Calculated properties

| Compound | Symmetry | Case | Theory | Remark | Result |
|---|---|---|---|---|---|
| K2SBrCl5 | No. 107 | - | HSE06 | - | energy of formation -0.94 eV per atom |
| KCuTe | - | (11-20) film, about 11 Å thick (on the ordered crystal's own axes) | HISS | - | electron affinity 2.21 eV |
| CoCu2Al8(001) slab | No. 12 | 5.0-Å-thick slab | vdW-DF-C09 | doubtful: it includes the strain energy of another functional's geometry | surface energy 1.41 J/m² |
| Pt8In2P | Cmmm | Cd substituting for In, 1 in 6 | PET-MAD-S 1.6 (machine-learned potential) | - | substitution energy 0.67 eV |